Calculated properties

Task: estimate the r²SCAN+rVV10 result for atomic O on the H-terminated Ge(110) surface, with every outermost Ge atom capped by one H (at an adsorbate coverage of 0.74 per square nanometre) (remark: at best metastable, as a reacted form is lower in r2SCAN+rVV10; a bond of the surface opens).
Answer: surface deformation energy 1.38 eV, interaction energy between the deformed adsorbate and the deformed surface -6.23 eV, nonlocal vdW term of the adsorption energy -0.06 eV, change in zero-point vibrational energy on adsorption 0.08 eV and highest harmonic ν̃ of the adsorbate 822 1/cm

Q: What does HSE06 hybrid DFT give for an O vacancy near the interface of SiO2 on 4H-SiC(11-20) (0.6 Å into the amorphous SiO2 from interface 1, at a site bonded to 2 Si) (remark: one site in one model; this method missed its lab check)?
A: The (+2/+1) charge transition level above the VBM of 4H-SiC is 0.00 eV, the +2/+1 ionization level below the CBM of 4H-SiC is 3.13 eV, the ε(+2/+1) − E_VBM, a-SiO2 is 2.39 eV, the depth of the (+2/+1) defect level below the conduction band edge of amorphous SiO2 is 5.08 eV, the (+1/0) charge transition level above the VBM of 4H-SiC is 0.13 eV and the +1/0 ionization level below the CBM of 4H-SiC is 3.00 eV.

Task: estimate the r²SCAN-D4/SMD//B3LYP-D4 result for the aqueous reaction Si(NH2)2F-NHSiH3 + F⁻ (Si–N cleavage, SiN_x cluster model) (associative attack at 1 molar etchant, with 6 more water molecules included explicitly) (remark: this method missed its lab check).
Answer: relative Gibbs energy of intermediate 3 (adduct, 25 °C, separated reactants = 0) -32.4 kJ mol⁻¹, G(TS4) − G(separated reactants) at 25 °C (TS4 involving 2 H transfers) 15.9 kJ mol⁻¹, ΔG(INT4) vs. separated reactants (adduct, 25 °C) -14.5 kJ mol⁻¹, Gibbs energy of the fifth transition state relative to the separated reactants (Si-F forms and H transfer, 25 °C) 24.3 kJ/mol, Gibbs free energy of the fifth intermediate (adduct) relative to the separated reactants at 25 °C -17.2 kJ mol⁻¹ and free-energy change for forming the sixth intermediate (adduct) from the separated reactants at 25 °C -14.5 kJ mol⁻¹

Q: What does r²SCAN+rVV10//rev-vdW-DF2 give for the reaction CCHCHC(CC)CC* → CCHCHCCC* + C2* on Ru(10-11) (remark: the same calculation in rev-vdW-DF2 missed its lab check; the barrier may be far too high, as the path may not begin at the reactant's lowest pose)?
A: The activation barrier relative to the adsorbed reactant is 1.19 eV.

Task: estimate the r2SCAN meta-GGA result for monoclinic HfO2 (P21/c) alloyed with Ti at 6.25% of the metal sites (Hf30Ti2O64 SQS supercell, one configuration, matched to the polar phase's (111) plane at 0% biaxial strain, own lowest-energy orientation) (remark: not checked against measurements; the monoclinic phase is strongly distorted).
Answer: short lattice constant of the pseudocubic cell 5.043 Å, second-longest pseudocubic lattice parameter 5.157 Å and longest pseudocubic lattice constant 5.398 Å

Q: What does r2SCAN meta-GGA give for an O atom (bonded to 4 In; 3.01 Å from the defect) at interstitial H (charge +1; as a hydroxyl; nearest metals In at 2.5 Å, In at 2.6 Å, In at 2.7 Å, In at 2.8 Å and In at 3.0 Å) in amorphous form of In2O3 (remark: not checked against measurements; a learned potential made the glass; without the cell's charged background, about 0.2 eV higher per unit of positive charge; with the core hole its sign may differ)?
A: The initial-state ΔBE(O 1s) vs. the O mean in the defect-free film is -0.01 eV and the initial-state O 1s core-level binding energy shift relative to the same atom in the defect-free structure is -0.22 eV.

Q: What does HSE06 hybrid DFT give for near-interfacial H_i defect in an a-HfO2/a-InGaZn4O7 stack (on the a-HfO2 side, 4.7 Å from interface 1, bonds: 1 O at charge +1, 3 Hf at charge -1) (remark: one site in one model; one charge is only metastable; this method missed its lab check)?
A: The ε(+1/0) − E_VBM, a-InGaZn4O7 is 6.72 eV, the depth of the (+1/0) defect level below the conduction band edge of amorphous InGaZn4O7 is -4.25 eV, the ε(+1/0) − E_VBM, a-HfO2 is 6.56 eV, the depth of the (+1/0) defect level below the conduction band edge of amorphous HfO2 is -1.01 eV, the ε(+1/-1) − E_VBM, a-InGaZn4O7 is 3.98 eV and the depth of the (+1/-1) defect level below the conduction band edge of amorphous InGaZn4O7 is -1.51 eV.

Q: What does r²SCAN-D4//ωB97X-D3(BJ) give for the WCl3 + Cl⁻ channel of DEA to gaseous WCl4 (remark: not checked against measurements)?
A: The minimum energy thermochemically required for the reaction at 0 K is 0.45 eV.

Q: What does r²SCAN + transition-state theory with r²SCAN vibrations give for Rh2Si [No. 62] (at stoichiometry) (remark: this method missed its lab check on diffusion in compounds; a lower path may exist)?
A: The diffusion activation energy Q of Rh in the c direction at 300 °C (net atomic transport, not tracer) is 2.95 eV, the log10 D_Rh (cm²/s) at 100 °C, ∥ c, net transport, not tracer is -40.3, the log10 D_Rh (cm²/s) at 300 °C, ∥ c, net transport, not tracer is -26.4, the log10 D_Rh (cm²/s) at 400 °C, ∥ c, net transport, not tracer is -22.5, the pre-exponential factor of the net-transport (non-tracer) diffusion coefficient of Rh along the c axis is 0.3 cm²/s and the activation volume for net-transport (non-tracer) diffusion of Rh along the c axis is 0.85 atomic volumes.

Task: estimate the r²SCAN + Landauer transport result for S at the Σ3 (112)[1-10] coherent twin boundary in bcc Mo (on Mo sites, solute coverage 1.37 atoms/nm²) (remark: this method missed its lab check on pure metals' clean boundaries; may not be converged).
Answer: ΔRA relative to the clean boundary 0.117 fΩ m², RA product 0.777 fΩ m², mean probability of electron backscattering at the interface 48.2 % and Landauer G/A 0.6209 ×10¹⁵ S/m²

Task: estimate the RPBE//r²SCAN+rVV10 result for the reaction B2H6(g) → BH3* + BH3(g) (dissociative adsorption) at two bonded surface atoms (bare Si and bare Si) on otherwise hydrogen-terminated Si(110) surface (surface supercell of 1.25 nm²) (remark: not checked against measurements).
Answer: pre-reaction adsorption energy, negative when bound 0.17 eV and reaction energy ΔE, separated reactants → separated products 0.56 eV

Task: estimate the LAK on r²SCAN geometries result for an In atom (bonded to 5 O; 3.28 Å from the defect) at interstitial H (charge -1; as H on metal; nearest metals Zn at 1.6 Å, In at 1.9 Å, Zn at 2.6 Å, Ga at 3.0 Å and In at 3.3 Å) in amorphous form of InGaZnO4 (remark: such values missed their lab check, which had only other elements; a learned potential made the glass; usually not the lowest form at this charge).
Answer: ¹¹⁵In quadrupole coupling C_Q (eQV_zz/h) 271 MHz

Task: estimate the PBEsol (partly with r²SCAN force constants) + T-matrix and Boltzmann transport result for As substituting for In in wurtzite InN [No. 186] (defect charge +2, concentration 1e20 cm⁻³, carrier-phonon scattering not included) (remark: the same calculation in r2SCAN missed its lab check on dopants that give free carriers; the defect's scattering is probably a little low; the host's gap nearly or wholly closes in this functional).
Answer: mean phonon-defect scattering rate at 0.5 THz (force-constant perturbation only) 0.0092 ns⁻¹, mean phonon-defect scattering rate at 1 THz (force-constant perturbation only) 0.16 ns⁻¹, mean phonon-defect scattering rate at 1.5 THz (force-constant perturbation only) 0.96 ns⁻¹, mean phonon-defect scattering rate at 2 THz (force-constant perturbation only) 4.3 ns⁻¹, mean phonon-defect scattering rate at 3 THz (force-constant perturbation only) 37 ns⁻¹ and mean phonon-defect scattering rate at 4 THz (force-constant perturbation only) 46 ns⁻¹

Q: What does RPBE on rescaled r²SCAN geometries give for a freestanding 1.02-nm-thick (100)-oriented thin film of Al3Sc [No. 221] (ordered array of 6 nitrogen adatoms per nm² on the upper face of 5 atomic layers ending in aluminum on both sides) (remark: not checked against measurements)?
A: The E_ads per N atom (vs. ½ N2, negative = exothermic, ZPE excluded) is -0.65 eV.

Q: What does r²SCAN-D4//ωB97X-D3(BJ) give for gaseous NiPr (name: isopropylnitrene) (remark: not checked against measurements)?
A: The IE_v is 10.19 eV, the adiabatic ionization potential with rearrangement of the cation is 6.32 eV, the electron affinity (vertical) is 0.15 eV and the vertical detachment energy (VDE) of the anion is 0.36 eV.

Task: estimate the CCSD(T)//ωB97X-D3(BJ) result for the gas-phase dissociative electron attachment e⁻ + GeMeF3 → GeMeF2 + F⁻ (remark: not checked against measurements).
Answer: minimum energy thermochemically required for the reaction at 0 K 2.31 eV